Simulation summary

Hf2AlB6 in P6/mmm / DFT-r2SCAN / length of lattice vector a 5.350 Å / c-axis lattice parameter 3.424 Å / ρ_calc 8.780 g/cm³ / mean NN distance 2.001 Å / separation of the closest pair of atoms 1.766 Å
Au3Ag4In5 in Cm, substitutional Cd impurity at the In site (next to 4 Ag, 2 Au and 3 In), 1 in every 15 substituted / DFT-r2SCAN / length of lattice vector a 9.530 Å / lattice parameter b 5.692 Å / c-axis lattice parameter 9.509 Å / mean distance between the dopant and its 9 nearest neighbours 2.997 Å / per-atom volume change ΔV/V_0 -0.544 %
Sn4Hg2S3Te3 in Pm / DFT-HSE06 / length of lattice vector a 7.576 Å / lattice parameter b 4.374 Å / c-axis lattice parameter 11.04 Å / ρ_calc 6.308 g/cm³ / mean NN distance 2.709 Å / conventional-cell β 102.8 degrees
Sc2Pd2Ag in P4/mbm / DFT-r2SCAN / length of lattice vector a 7.412 Å / c-axis lattice parameter 3.350 Å / ρ_calc 7.409 g/cm³ / mean NN distance 2.725 Å / separation of the closest pair of atoms 2.682 Å
PtS in P4_2/m, substitutional Lu impurity at the Pt site (site 1 of 3), 1 in every 16 substituted / DFT-r2SCAN / length of lattice vector a 6.490 Å / c-axis lattice parameter 6.651 Å / mean distance between the dopant and its 4 nearest neighbours 2.605 Å / per-atom volume change ΔV/V_0 1.765 %
MnCoGa2 in P4/mmm / DFT-PBEsol / length of lattice vector a 2.752 Å / c-axis lattice parameter 6.385 Å
MgCdHg2Se4 in I-42m, substitutional Tl impurity at the Cd site, 1 in every 4 substituted / DFT-r2SCAN / length of lattice vector a 6.156 Å / c-axis lattice parameter 12.21 Å / mean distance between the dopant and its 4 nearest neighbours 2.822 Å / per-atom volume change ΔV/V_0 1.462 %
ScSi in Pnma, substitutional Ga impurity at the Si site, 1 in every 16 substituted / DFT-r2SCAN / length of lattice vector a 7.407 Å / lattice parameter b 3.678 Å / c-axis lattice parameter 5.350 Å / mean distance between the dopant and its 2 nearest neighbours 2.451 Å / per-atom volume change ΔV/V_0 0.626 %